Calculated properties

A surface Ir atom (bonded to 9 Ir, and to O of the adsorbate; 0.1 Å above the adsorbate-free surface's top heavy atom; one of 2 alike) beside the adsorbed product of the step MoO2Cl2 → MoO2Cl* + Cl* on bare Ir(111) slab (areal coverage of 0.98 per square nanometer) was studied in r2SCAN+rVV10 (remark: the product may have lower forms), where its d_min(Ir–Ir) equals 2.68 angstrom, its longest Ir–Ir bond length equals 2.84 angstrom and its d(Ir–O_ads) equals 2.10 angstrom.